First-principles data

When La3Fe2Sn4 (C2/m) is calculated with r2SCAN meta-GGA, the average volume per atom is 26.5 Å3/atom.

We ran r2SCAN+U shifted to the HSE06 gap on Mg14AlCrO16 (Pmmm) and found that its long-wavelength limit of the optical refractive index n_∞ is 1.93, its optical dielectric constant is 3.74, its refractive index n (λ = 589 nm) is 1.72, its birefringence in the long-wavelength limit is 0.155, its birefringence at 589 nm is 0.068 and its direct absorption onset at α = 1 μm⁻¹ is 1.00 eV.